{"compound": "La2Te5", "space_group": "Cmcm", "system": "neutral Te vacancy (site 2 of 5), 28-atom cell, La-rich", "method": "rVV10", "energy of formation [eV]": 1.4}
{"compound": "rhombohedral ordered ZnS0.75Se0.25", "space_group": "R3m", "system": "point defect Cu_Zn (site 3 of 4), sublattice concentration 1/16", "method": "r²SCAN", "remark": "doubtful: the moment doesn't fit the electron count, so bands are partly filled on this k-mesh", "net spin magnetic moment per cell [μB]": 0.620, "largest local magnetic moment (spin contribution) [μB]": 0.309}
{"compound": "hexagonal ZrHfCTe", "space_group": "P6_3mc", "system": "point defect I_Te, sublattice concentration 1/8", "method": "GGA-PBEsol", "remark": "doubtful", "ΔE_sub [eV]": 0.7}
{"compound": "monoclinic MoZnO4", "space_group": "P2/c", "system": "point defect Re_Zn, sublattice concentration 1/4", "method": "r²SCAN", "remark": "doubtful: differences from other cells or methods may come from unequal k-meshes, smearings or other settings", "largest local magnetic moment (spin contribution) [μB]": 1.350}
{"compound": "Ti7Al6", "space_group": "R-3m", "system": "neutral Ti vacancy (15-fold site), 52-atom cell, Al-rich", "method": "GGA-PBEsol", "energy of formation [eV]": 3.1}
{"compound": "orthorhombic CuPt2Hf (100)", "space_group": "Pmmn", "system": "9.1 Å thick", "method": "LDA", "workfunction [eV]": 4.9}
{"compound": "Ru7Co", "space_group": "P-6m2", "method": "r²SCAN", "polycrystalline transverse sound velocity [km/s]": 3.896, "Debye characteristic temperature from elastic data [K]": 545.0}
{"compound": "tetragonal Cu3NiLa2Si4", "space_group": "P-4m2", "method": "SOGGA11", "density of states N(E) averaged over approximately EF ± 0.4 eV [states/eV per atom]": 0.384}
{"compound": "orthorhombic Sn2MgO3", "space_group": "Pmmn", "system": "point defect v_Sn[0], 24-site supercell, all Δμ = 0 relative to the elemental phases", "method": "SevenNet-l3i5+D3(BJ) (machine-learned potential)", "energy of formation [eV]": 2.0}
{"compound": "Li2ZnSi", "space_group": "F-43m", "system": "(110) surface, 6.3 Å film", "method": "HSE06", "remark": "doubtful", "workfunction [eV]": 2.9}
{"compound": "Cd2OS", "space_group": "Cmc21", "system": "neutral Cd vacancy (4-fold site), 32-atom cell, from the pure elements", "method": "MACE-MPA-0 (machine-learned potential)", "energy of formation [eV]": 3.2}
{"compound": "CsB3H3", "space_group": "Fm-3m", "method": "RS-DDH", "calculated widest gap in the density of states around EF [eV]": 6.627, "calculated E_LUMO − E_HOMO [eV]": 6.627}
{"compound": "cubic MnCr2V", "space_group": "F-43m", "method": "WC", "remark": "doubtful: it includes the strain energy of another functional's geometry", "E_f [eV/atom]": 0.0}
{"compound": "Cu3Au2", "system": "(001) thin film, thickness ≈ 15 Å, Pd substituted for the outermost Au", "method": "HSEsol+SOC", "density of states N(E) averaged over approximately EF ± 0.2 eV [states/eV per atom]": 0.258}
{"compound": "rhombohedral KHS (11-20)", "space_group": "R3m", "system": "12.3 Å thick", "method": "r2SCAN+rVV10", "electron affinity [eV]": 1.4}
{"compound": "orthorhombic VTaGe", "space_group": "Pnma", "method": "GGA-PBEsol", "volume [A^3/atom]": 15}